DFT results

In-site Ga (GaIn) in TaNbIn (I4mm) (site fraction 1/9) was studied in HSE, where its ΔE_sub equals -0.40 eV.
C-site P (PC) (site 1 of 2) in GeSiC (Cm) (site fraction 1/12) was studied in optPBE-vdW (remark: doubtful: it includes the strain energy of another functional's geometry), where its ΔE_sub equals -0.15 eV.